tetragonal LiPbBi2 (P4/mmm)
functional: DFT (r2SCAN)
total magnetic moment per atom: 0.0 Bohr magnetons per atom